With RPBE//rev-vdW-DF2, we obtain for the reaction Cu(hfac)2* → Cu(hfac)* + hfac* on Al-terminated θ-CuAl2(001) precovered with 2.7 C2H5 per nm² (1.83 nm² cell, hfac: hexafluoroacetylacetonate) (remark: the surface itself rearranges; DFT didn't follow the whole path) an apparent activation energy relative to the gas-phase reactant of -1.32 eV.

With r2SCAN+rVV10//rev-vdW-DF2, we obtain for the reaction Ru(EtCp)(dmpd)* → Ru(CH3C(CH)CHC(CH2)CH3)(EtCp)* + H* on Ru(0001) precovered with 1.3 (EtCp) per nm² (1.59 nm² cell, dmpd: 2,4-dimethylpentadienyl) (remark: the same calculation in rev-vdW-DF2 missed its lab check on clean surfaces' barriers; the barrier may be too high, as the path starts above the reactants' lowest state; any barrier to entering the layer is left out) an apparent activation energy relative to the gas-phase reactant of -0.83 eV.

Calculations on the reaction NbH3Cp2* → NbH2Cp2* + H* on Si-terminated NbSi2(10-12) precovered with 4.9 I per nm² (supercell area of 2.05 nm²) with RPBE//rev-vdW-DF2 (remark: the barrier may be far too high, as the path may not begin at the reactant's lowest pose; the layer rearranges into a higher form than its reference, and a lower one may exist) yield an apparent activation energy relative to the gas-phase reactant of 3.18 eV and a transition-state energy relative to that on the clean surface, both referenced to the gas phase of 2.56 eV.

Calculations on the surface reaction Si2H6(ads) → 2 SiH3(ads) on Mo(110) with N(CH3)2 preadsorbed at a coverage of 4.5 nm⁻² (supercell area of 1.12 nm²) with rev-vdW-DF2 (remark: this method missed its lab check on clean surfaces' barriers; only an estimate, as no saddle converged) yield an apparent activation energy relative to the gas-phase reactant of 0.52 eV.

Calculations on the reaction AlH2(Cp)* → AlH2* + (Cp)* on Al-terminated γ-TiAl(110) with r2SCAN+rVV10//rev-vdW-DF2 (remark: the same calculation in rev-vdW-DF2 missed its lab check; the slab's lower magnetic state isn't used) yield an apparent activation energy relative to the gas-phase reactant of -1.65 eV.

With rev-vdW-DF2, we obtain for the reaction SiH(CH3)3* → SiH(CH3)2* + CH3* on W(110) (remark: this method missed its lab check; the path may rise further; it probably has a faster way to split; only an estimate, as no saddle converged; a reactant or product has no intact minimum) an apparent activation energy relative to the gas-phase reactant of -0.92 eV.

Calculations on the reaction Co(tmeda)Cl2* → Co(CH3N(CH2)CH2CH2N(CH3)CH3)Cl2* + H* on Co/Si-terminated CoSi(100) (tmeda: tetramethylethylenediamine) with r2SCAN+rVV10//rev-vdW-DF2 (remark: the same calculation in rev-vdW-DF2 missed its lab check; the barrier may be far too high, as the path may not begin at the reactant's lowest pose; the slab's lower magnetic state isn't used) yield an apparent activation energy relative to the gas-phase reactant of -1.90 eV.

Calculations on the reaction CH3CH2OH* → CH3CH2O* + H* on Rh(111) precovered with 6.0 Cl per nm² (1.01 nm² cell) with rev-vdW-DF2 (remark: this method missed its lab check on clean surfaces' barriers; any barrier to entering the layer is left out) yield an apparent activation energy relative to the gas-phase reactant of 0.23 eV.

With optB88-vdW//rev-vdW-DF2, we obtain for the reaction Si3H8* → SiH3SiH2SiH2* + H* on Si-terminated ZrSi2(021) (axes c < a < b) (remark: the same calculation in rev-vdW-DF2 missed its lab check) an apparent activation energy relative to the gas-phase reactant of -0.58 eV.

Calculations on the reaction Ni(iPr-amd)2* → Ni(CH3CH(CH3)NC(CH2)NCH(CH3)CH3)(iPr-amd)* + H* on Ni/Si-terminated NiSi(111) precovered with 2.6 H per nm² (1.54 nm² cell, iPr-amd: N,N'-diisopropylacetamidinate) with optB88-vdW//rev-vdW-DF2 (remark: the same calculation in rev-vdW-DF2 missed its lab check on clean surfaces' barriers; the layer rearranges into a higher form than its reference, and a lower one may exist) yield an apparent activation energy relative to the gas-phase reactant of -2.05 eV.

With RPBE//rev-vdW-DF2, we obtain for the reaction SiCl3OC(CH3)(CHC(CH3)(O))* → acac* + SiCl3* on Si-terminated PtSi(011) (axes b < a < c) (acac: acetylacetonate) (remark: only an estimate, as no saddle converged) an apparent activation energy relative to the gas-phase reactant of 0.35 eV.

Calculations on the dissociation of adsorbed N2H4 into adsorbed NH2NH and H on F-precovered Ir(111) (7.8 F atoms per nm²) (supercell area of 1.03 nm²) with rev-vdW-DF2 (remark: this method missed its lab check on clean surfaces' barriers; the barrier may be too high, as the path starts above the reactants' lowest state; any barrier to entering the layer is left out) yield an apparent activation energy relative to the gas-phase reactant of -2.10 eV.